According to r²SCAN, the (S_O–Sc_Hf) defect complex in monoclinic hafnium oxide (P2_1/c) (remark: the host may rearrange around S_O–Sc_Hf(+7); S_O–Sc_Hf(+7) may not be converged; S_O(+8) may not be converged; a level of S_O–Sc_Hf may be missing) has a pairing energy (positive if bound) for S_O (q = +8) + Sc_Hf (q = -1) ⇌ (S_O-Sc_Hf) (q = +7) of 2.26 eV. At the r²SCAN level, the (Si_Hf–Y_Hf) defect complex in hafnium silicate (HfSiO4) (I4_1/amd) (remark: the host may rearrange around Si_Hf–Y_Hf(+1); the host may rearrange around Si_Hf(+2)) shows a pairing energy (positive if bound) for Si_Hf (q = +2) + Y_Hf (q = -1) ⇌ (Si_Hf-Y_Hf) (q = +1) of 0.73 eV. At the HSE level, the (Si_Hf–V_Hf) defect complex in ordered Hf0.5Zr0.5O2 (Pc) (atomically ordered alloy) (remark: Si_Hf–v_Hf(+1) can rearrange into a lower defect; the host may rearrange around Si_Hf–v_Hf(+1); a lower state of Si_Hf–v_Hf(+1) may be missing; v_Hf(0) can rearrange into a lower defect; the host may rearrange around v_Hf(0); v_Hf can rearrange into a lower defect) shows a pairing energy (positive if bound) for Fermi level at the host's own trapped hole's level of 1.03 eV. At the PBE0 level, Ge on Ga's site next to In on Ga's site in beta-Ga2O3 (C2/m) shows a pairing energy (positive if bound) for Ge_Ga (q = +1) + In_Ga (q = 0) ⇌ (Ge_Ga-In_Ga) (q = +1) of 0.03 eV.